HSE06 + spin-orbit coupling predicts that hole carriers in alpha-BaTi(PO$_4$)$_2$ has a Seebeck coefficient (1e+18 cm⁻³ doping, 300 K) of 689 μV/K, a Seebeck coefficient (1e+19 cm⁻³ doping, 300 K) of 491 μV/K, a Seebeck coefficient (1e+20 cm⁻³ doping, 300 K) of 295 μV/K and a Seebeck coefficient (1e+21 cm⁻³ doping, 300 K) of 114 μV/K. HSE06 + spin-orbit coupling predicts that hole carriers in AsS$_2$ (P2$_1$, no. 4) has a Seebeck coefficient (1e+18 cm⁻³ doping, 300 K) of 520 μV/K, a Seebeck coefficient (1e+19 cm⁻³ doping, 300 K) of 323 μV/K, a Seebeck coefficient (1e+20 cm⁻³ doping, 300 K) of 143 μV/K and a Seebeck coefficient (1e+21 cm⁻³ doping, 300 K) of 43 μV/K.